DFT results

La3YSb4 (space group Cmmm); r²SCAN; formation energy -1.50 eV per atom
ZrPt7Ge2 (space group I4/mmm); HSE06 (remark: doubtful: it includes the strain energy of another functional's geometry); formation energy -0.86 eV per atom